Calculated properties

We ran EAM (force field) on FeCoNi [Amm2, #38] (+3% biaxial strain in the (001) plane, other dimensions held) and found that its strain energy per atom is 19.75 meV per atom and its ⟨σ<sub>∥</sub>⟩ (tension positive) is 8.757 GPa.
We ran WC on Heusler VFe<sub>2</sub>Al (+2% biaxial strain in the (110) plane, other dimensions held) and found that its strain energy per atom is 14.87 meV per atom and its ⟨σ<sub>∥</sub>⟩ (tension positive) is 9.972 GPa.
We ran MACE-MPA-0 (machine-learned potential) on AlBN<sub>2</sub> [P-4m2, #115] (+2% biaxial strain in the (110) plane, other dimensions held) and found that its strain energy per atom is 10.07 meV per atom and its ⟨σ<sub>∥</sub>⟩ (tension positive) is 9.590 GPa.
We ran PBEsol on GaAlNAs [P3m1] (+4.5% uniaxial strain along [1-100]) (remark: doubtful) and found that its strain energy per atom is 7.494 meV per atom.